Computed values

Crystal	Symmetry	Case	Theory	Remark	Result
WTi5C4Si2	P3m1	substitutional Bi on the Si site (next to 6 Ti), substituted fraction x = 1/8	r2SCAN	-	lattice constant a 3.088 Å; lattice constant c 17.64 Å; mean distance from the doped site to its 6 nearest neighbours 2.812 Å; change in volume per atom 1.774 %
BaZrO3	I4/mcm	Au substituting for Zr, 1 in 8	HSE06	doubtful	net spin moment of the cell 0.500 μB; largest spin moment on one atom 0.233 μB
La2Ag3Cu	Pmm2	-	PBEsol	-	elastic Debye temperature 181.8 K
LaLuCu2O2Se2	P4mm	F substituting for O, 1 in 8	SevenNet-l3i5 (machine-learned potential)	-	substitution energy -0.4 eV